Simulation summary

With DD-PBE0 on HSE06 geometries, we obtain for the point defect Ni_Al in w-aluminum nitride (charge -2, spin 1/2, about Cs symmetry, nucleus: Al with 4 N at 1.82 to 1.93 Å, 3.05 Å from the atom with the most spin) (remark: the isotropic part lacks core polarization) an isotropic ²⁷Al HFCC of -2.54 MHz and a b(²⁷Al) = (A∥ − A_iso)/2 of 0.80 MHz. With PBEsol on HSE06 geometries, we obtain for N on O's site next to Si on Al's site in alpha-Al2O3 (R-3c) (charge +1, spin 1/2, about C1 symmetry, nucleus: Al with 5 O at 1.86 to 1.97 Å and 1 N at 1.93 Å, 1.93 Å from the atom with the most spin) (remark: the isotropic part lacks core polarization) an isotropic ²⁷Al HFCC of -18.2 MHz and a b(²⁷Al) = (A∥ − A_iso)/2 of 1.19 MHz.